Computed values

According to HSE06-D3(BJ)//r²SCAN+rVV10, the reaction O-GeH3* + O3 → O-GeH2(OOOH)* (oxidant's insertion; following O-H* + Ge2H6 → O-GeH3* + GeH4; the grafted Ge is bonded to one O of the surface; GeH3 = germyl) on alpha-cristobalite SiO₂ (101) surface, single silanol coverage 4.9 /nm² (surface cell area 1.63 nm²) (remark: not checked against measurements) has a pre-reaction adsorption energy, negative when bound of -0.25 eV, a reaction energy ΔE, separated reactants → product of -3.09 eV and an E(product, best site found) − E(separated reactants) of -3.34 eV.